EV93 gives the Al4 As1 P1 Sb2(11-20) surface in P3m1 (10.3 Å film) a calculated energy gap of 1.3 eV.
r²SCAN predicts that the (101) surface of Mn2Co4Ga2C in I4/mmm (8.4 Å film) (remark: doubtful) has a work function Φ of 4.3 eV.
HSE06 predicts that the F6 Ga1 In1(11-20) surface in R-3 (10.3 Å film) has a calculated lowest direct bandgap of 5.563 eV.
PBEsol gives Pd8Cd5Au3Bi2 in Cm an average volume per atom of 17 Å3/atom.